Computed values

fluorinated monoclinic ZrO2(001), with 7.5 bridging F per nm², after replacing 0.9 O per nm² by 2 F each, 1.07 nm² cell by r2SCAN+rVV10 (remark: a rebuilt layer, which a real surface needn't reach) → shift of the vacuum level from the unmodified surface, relative to the potential deep in the slab 0.29 eV
reconstructed hydroxylated tetragonal SrTiO3(001), SrO-terminated, with OH bridging two Sr and lattice OH, after adsorbing 5.0 HF per nm², A = 1.21 nm² per surface cell by r2SCAN+rVV10 (remark: a rebuilt layer, which a real surface needn't reach) → shift of the vacuum level from the unmodified surface, relative to the potential deep in the slab 0.86 eV
amorphous HfO2 with 6.7 OH per nm², after adsorbing 6.7 HCl per nm², 1.20 nm² cell by r2SCAN+rVV10 (remark: a rebuilt layer, which a real surface needn't reach; one patch of a glass that a learned potential made) → shift of the vacuum level from the unmodified surface, relative to the potential deep in the slab 1.74 eV
originally bare rutile-type GeO2(110) slab with 5.6 O nm⁻² removed and 2 F added in place of each, A = 1.07 nm² per surface cell by rev-vdW-DF2//r2SCAN+rVV10 (remark: sensitive to the slab's thickness) → shift of the vacuum level from the unmodified surface, relative to the potential deep in the slab 1.32 eV
initially uncovered monoclinic-phase WO3 (001) facet following adsorption of 5.5 HF per square nanometre, A = 1.08 nm² per surface cell by rev-vdW-DF2//r2SCAN+rVV10 → shift of the vacuum level from the unmodified surface, relative to the potential deep in the slab -0.01 eV
initially adsorbate-free Si(111)-(2×2) with adatoms and rest atoms, bearing 0.7 adsorbed HCl per nm², A = 1.53 nm² per surface cell by HSE06//r2SCAN+rVV10 (remark: a rebuilt layer, which a real surface needn't reach; r2SCAN+rVV10 missed its lab check on level shifts) → shift of the vacuum level from the unmodified surface, relative to the potential deep in the slab 0.09 eV
initially unpassivated GaAs(110) with hydrogen adsorbed to an areal density of 17.7 atoms/nm², A = 1.35 nm² per surface cell by RPBE//r2SCAN+rVV10 (remark: a rebuilt layer, which a real surface needn't reach; r2SCAN+rVV10 missed its lab check on level shifts) → shift of the vacuum level from the unmodified surface, relative to the potential deep in the slab -0.60 eV
originally unterminated anatase TiO2(001) in which 3.1 oxygen atoms per nm² have each been exchanged for 2 bromine, A = 1.28 nm² per surface cell by RPBE//r2SCAN+rVV10 (remark: a rebuilt layer, which a real surface needn't reach; the starting surface has a lower form) → shift of the vacuum level from the unmodified surface, relative to the potential deep in the slab 1.19 eV
pristine GaN(10-10) after adsorption of 9.1 HBr/nm², A = 0.99 nm² per surface cell by r2SCAN+rVV10 (remark: a rebuilt layer, which a real surface needn't reach) → shift of the vacuum level from the unmodified surface, relative to the potential deep in the slab 1.78 eV
Cl-saturated Ge(111) (one Cl bonded to each top Ge atom) after 1.6 Cl per nm² has been adsorbed, A = 1.25 nm² per surface cell by HSE06//r2SCAN+rVV10 (remark: a rebuilt layer, which a real surface needn't reach; r2SCAN+rVV10 missed its lab check on level shifts) → shift of the vacuum level from the unmodified surface, relative to the potential deep in the slab 0.18 eV
initially bare α-Al2O3(0001), after replacing 10.2 O per nm² by S, 1.37 nm² cell by rev-vdW-DF2//r2SCAN+rVV10 (remark: a rebuilt layer, which a real surface needn't reach) → shift of the vacuum level from the unmodified surface, relative to the potential deep in the slab 2.08 eV
diamond(111), with one H on each top C atom, after adsorbing 1.1 HCl per nm², 0.88 nm² cell by HSE06//r2SCAN+rVV10 (remark: a rebuilt layer, which a real surface needn't reach; r2SCAN+rVV10 missed its lab check on level shifts) → shift of the vacuum level from the unmodified surface, relative to the potential deep in the slab 0.38 eV
AlN (10-10) slab with every top Al bonded to one OH and every top N to one H, after swapping 6.5 OH/nm² for Br, A = 0.93 nm² per surface cell by RPBE//r2SCAN+rVV10 (remark: the starting surface has a lower form) → shift of the vacuum level from the unmodified surface, relative to the potential deep in the slab 1.33 eV
initially adsorbate-free β-Si3N4(0001) surface in a rearranged configuration, carrying adsorbed Cl at 4.0/nm², A = 1.50 nm² per surface cell by HSE06//r2SCAN+rVV10 (remark: a rebuilt layer, which a real surface needn't reach) → shift of the vacuum level from the unmodified surface, relative to the potential deep in the slab 0.15 eV
initially bare 4H-SiC(11-20) after adsorption of 29.8 F per nm², A = 1.07 nm² per surface cell by RPBE//r2SCAN+rVV10 (remark: a rebuilt layer, which a real surface needn't reach; r2SCAN+rVV10 missed its lab check on level shifts) → shift of the vacuum level from the unmodified surface, relative to the potential deep in the slab 0.96 eV
rutile SnO2(110) with 9.3 H/nm² adsorbed on the clean surface, A = 1.29 nm² per surface cell by r2SCAN+rVV10 (remark: a rebuilt layer, which a real surface needn't reach; sensitive to the slab's thickness) → shift of the vacuum level from the unmodified surface, relative to the potential deep in the slab -2.44 eV
5.8 HF nm⁻² on initially bare hexagonal La2O3(0001), A = 1.20 nm² per surface cell by r2SCAN+rVV10 (remark: a rebuilt layer, which a real surface needn't reach) → shift of the vacuum level from the unmodified surface, relative to the potential deep in the slab -1.49 eV
pristine Cu2O(111) after adsorption of 9.7 HBr/nm², A = 1.24 nm² per surface cell by rev-vdW-DF2//r2SCAN+rVV10 (remark: a rebuilt layer, which a real surface needn't reach) → shift of the vacuum level from the unmodified surface, relative to the potential deep in the slab 0.13 eV
initially bare In0.5Ga0.5As(110), after adsorbing 11.0 Cl per nm², 1.46 nm² cell by RPBE//r2SCAN+rVV10 (remark: a rebuilt layer, which a real surface needn't reach; r2SCAN+rVV10 missed its lab check on level shifts; the alloy is an ordered stand-in) → shift of the vacuum level from the unmodified surface, relative to the potential deep in the slab 1.83 eV
initially bare bixbyite Y2O3(111), after adsorbing 9.3 HBr per nm², 1.94 nm² cell by r2SCAN+rVV10 (remark: a rebuilt layer, which a real surface needn't reach) → shift of the vacuum level from the unmodified surface, relative to the potential deep in the slab 1.34 eV
HCl/α-MoO3(010) adsorption system (0.8 molecules nm⁻², initially clean surface), A = 1.29 nm² per surface cell by r2SCAN+rVV10 (remark: the slab may be too thin) → shift of the vacuum level from the unmodified surface, relative to the potential deep in the slab 0.02 eV
a rearranged form of α-cristobalite SiO2(101) with NH2, after adsorbing 4.9 HCl per nm², 1.63 nm² cell by HSE06//r2SCAN+rVV10 (remark: the surface is metastable, as it has a lower form) → shift of the vacuum level from the unmodified surface, relative to the potential deep in the slab 2.32 eV
initially bare InP(110), after adsorbing 1.4 I per nm², 1.47 nm² cell by rev-vdW-DF2//r2SCAN+rVV10 (remark: r2SCAN+rVV10 missed its lab check on level shifts) → shift of the vacuum level from the unmodified surface, relative to the potential deep in the slab 0.30 eV
monolayer MoS2, after adsorbing 8.6 Cl per nm², 1.40 nm² cell by RPBE//r2SCAN+rVV10 (remark: a rebuilt layer, which a real surface needn't reach) → shift of the vacuum level from the unmodified surface, relative to the potential deep in the slab 0.46 eV
pristine p(2×2)-reconstructed Si0.5Ge0.5(100) slab with tilted dimers after O adsorption at 3.3 per nm², A = 1.23 nm² per surface cell by rev-vdW-DF2//r2SCAN+rVV10 (remark: a rebuilt layer, which a real surface needn't reach; one random arrangement of the alloy; r2SCAN+rVV10 missed its lab check on level shifts) → shift of the vacuum level from the unmodified surface, relative to the potential deep in the slab 0.21 eV